According to r2SCAN, the point defect In_Zn in MgZnO2 (Pmc21) (an ordered alloy) has a Bader charge of the In atom in charge state +1 of 1.83 e.
At the r2SCAN+rVV10 level, a top In atom (originally bonded to 3 O and 3 F) carrying 3 dmae (the surface has 3 F fewer; dmae = 2-dimethylaminoethoxide) on fluorinated In2O3(111) surface of the bixbyite phase at a F coverage of 3.4 nm⁻² (1.78 nm² cell) (remark: a state may be metastable; crowded by its periodic images) shows an In Bader charge of 1.96 e, a Q_Bader(ligands, total) of -1.87 e, an outward displacement of the In atom of 0.06 Å, a shortest In-surface bond distance, d_min of 2.10 Å and a number of bonds anchoring the indium atom to the surface that remain of 3.